Si(100) (2×1) reconstructed surface with every dimer atom capped by one H, reaction PCl3 → PCl2* + Cl*, 1.18 nm² cell | HSE06-D3(BJ)//r2SCAN+rVV10 (remark: r2SCAN+rVV10 missed its lab check on barriers) | transition-state energy relative to the adsorbed state 1.47 eV | TS energy relative to separated reactants 1.00 eV
amorphous SiO₂ with 4.1 OH per 100 Å² of surface, reaction [C5H13O2Si]* + Ru(PhEt)(Et-chd) → [C5H13O2Si]Ru(PhEt)* + Et-chd (Ru(PhEt)(Et-chd) = (1-ethyl-1,4-cyclohexadiene)(ethylbenzene)ruthenium) at a full inhibitor layer of trimethoxy(propyl)silane (bound by Si(nPr)(OMe)3 + H* → SiC5H13O2* + CH4O; 2.8 per nm²), 1.45 nm² cell | rev-vdW-DF2//r2SCAN+rVV10 (remark: not checked against measurements; crowded by its periodic images; from a constrained structure, not a true saddle; one patch of a glass that a learned potential made; the constraint may raise the top; the slab has a lower form; the true top may be higher) | transition-state energy relative to the adsorbed state 3.00 eV